Calculated properties

Within r²SCAN, PdAuSb3 (Pm, no. 6) is found to have a total magnetic moment per atom of 0.0 Bohr magnetons per atom.
Within r²SCAN, Dy3(SeO3)4F (P63mc, no. 186) (remark: 4f moments left out) is found to have a total magnetic moment per atom of 0.0 Bohr magnetons per atom.
BaIn2SiSeS5 (P31, no. 144) was studied in HSE06+D3, where its total magnetic moment per atom equals 0.0 Bohr magnetons per atom.
Within r²SCAN, YAl3C3 (P-31m, no. 162) is found to have a total magnetic moment per atom of 0.0 Bohr magnetons per atom.
Os2AsP3 (Pm, no. 6) was studied in r2SCAN+rVV10, where its total magnetic moment per atom equals 0.0 Bohr magnetons per atom.
Within r2SCANh, Rb3La3Ta5ReO21 (P1) is found to have a total magnetic moment per atom of 0.0 Bohr magnetons per atom.
Within HSE06, AlIrTa2O8 (Cmm2, no. 35) is found to have a total magnetic moment per atom of 0.0 Bohr magnetons per atom.
Na2PbS2 (C2/c, no. 15) was studied in r²SCAN, where its total magnetic moment per atom equals 0.0 Bohr magnetons per atom.
LiPt (P-6m2, no. 187) was studied in r²SCAN, where its total magnetic moment per atom equals 0.0 Bohr magnetons per atom.
Within r²SCAN, KAlO(TeO3) (Cmc21, no. 36) is found to have a total magnetic moment per atom of 0.0 Bohr magnetons per atom.
TlNi15CrSi7O32 (Cm, no. 8) was studied in r2SCAN+U (remark: the magnetic order is undecided), where its total magnetic moment per atom equals 0.0 Bohr magnetons per atom.
Within HSE06, LaCu3Ti4O12 (Immm, no. 71) is found to have a total magnetic moment per atom of 0.1 Bohr magnetons per atom.